Calculated properties

BiIrSe3 (Pnma), temperature: 600, bands: hse06, carriers: electrons, doping: 19 by phonons at Γ and the response to a field (r²SCAN+rVV10) -> static permittivity, as AMSET was given it 31.5, polar phonon's effective energy 12 meV
Li5Ag(PO4)2 (Pm), gap: G0W0 by the Bethe-Salpeter equation (on r²SCAN's bands) -> binding energy of the lowest singlet exciton by the Bethe-Salpeter equation 1.695 eV, height of the first bright exciton above the lowest singlet 1166 meV, separation of the lowest singlet from the first that isn't dark 0.000 meV, total oscillator strength of the first bright exciton 0.28 per nm³, best-polarised oscillator strength of the first bright exciton 0.8 per nm³, height of the lowest singlet exciton above the lowest triplet 693.8 meV
Rb2NaSbSe2S2 (No. 42) by r²SCAN+rVV10 -> shear modulus 9 GPa, Young's modulus 23 GPa
Fe7TaO12 (No. 1), gap: HSE06 by r²SCAN with the gap of HSE06, with independent particles -> thickness for an optical density of 3 at 193 nm 83 nm, film's refractive index n at 193 nm 2.05, film's extinction coefficient k at 193 nm 1.26
Nb5AlSb2 (I4/mcm), (100) surface by r²SCAN+rVV10 -> work function 4.2 eV
Sr2HoMoO6 (No. 14) by r²SCAN+U -> volume 14 Å³/atom
TlBiS2 (thallium bismuth sulfide) (No. 166), wavelength: 248 by HSE06 with independent particles -> absorption coefficient at 248 nm on HSE06's bands 149.27 per μm, electronic permittivity by independent particles on HSE06's bands 11.37
BiAuO2 (No. 11) by r²SCAN -> shear modulus 21 GPa, Young's modulus 57 GPa
Ti4Sb2O (No. 139) by r²SCAN -> formation energy -1.1 eV/atom
Rb3Au3Zn4 (P21/m) by r²SCAN -> density 6.15 g/cm³, energy above competing phases 15 meV/atom, cohesive energy 2.07 eV/atom, states at Fermi level 0.27 per eV per atom
SrSnV2WO11 (No. 9) by r²SCAN -> formation energy -2.5 eV/atom
corundum-type Mg4Ta2O9 by HSE -> computed band gap 6.0 eV
MgMnTeO6 (No. 149) by r²SCAN -> free path beyond which half of the heat is carried at 300 K by the Boltzmann equation in r2SCAN 50.9 nm, share of the heat-carrying phonons' scattering that is by four-phonon collisions at 300 K by the Boltzmann equation in r2SCAN 3.8 %
B3 zinc(II) oxide by a fit to the RPA's screening (on r²SCAN's bands) -> inverse range of the screening 1.39 Å⁻¹
Al4Ge3O12 (No. 12) by r²SCAN -> density 4.68 g/cm³, energy above competing phases 22 meV/atom, cohesive energy 5.75 eV/atom
Y5As4Se (I4/m), spin-orbit: if heavy by r²SCAN -> phonon-limited resistivity at 300 K along the best direction in r2SCAN, with any correction for spin-orbit coupling 17.38 μΩ cm, ratio of the highest to the lowest resistivity by direction in r2SCAN, with any correction for spin-orbit coupling 1.06, phonon-limited resistivity at 77 K by Ziman's formula in r2SCAN, with any correction for spin-orbit coupling 2.39 μΩ cm, rise of the phonon-limited resistivity with temperature at 300 K in r2SCAN, with any correction for spin-orbit coupling 0.369 % per K, Drude lifetime of the electrons at 300 K in r2SCAN, with any correction for spin-orbit coupling 21.9 fs, plasma energy in r2SCAN, with any correction for spin-orbit coupling 3.52 eV
CsSmW2O8 (No. 15) by r²SCAN+rVV10 -> density 7.77 g/cm³, energy above competing phases -32 meV/atom
VBO4 (No. 141) by HSE -> computed least direct gap 2.43 eV
BaPt2B2 (No. 139) by DFT-LDA -> density 10.85 g/cm³, energy above competing phases 258 meV/atom, states at Fermi level 0.27 per eV per atom
Ti2MoC3 (No. 194) by r²SCAN -> volume 10 Å³/atom
Ba2La2Sc2HfRu2As2O8 (I4/mmm) by anisotropic Eliashberg theory in r²SCAN -> superconducting temperature by anisotropic Eliashberg theory in r2SCAN 3.3 K
CaSiN2 (calcium silicon nitride) (No. 33) by r²SCAN with the gap of HSE06, with independent particles -> highest principal long-wave refractive index 2.07, energy of the single oscillator that stands for its dispersion 8.9 eV
PdHg (No. 194) by r²SCAN -> bulk modulus 106 GPa
LaCoO3 (lanthanum cobalt oxide) (No. 15) by r²SCAN+U -> shear modulus 59 GPa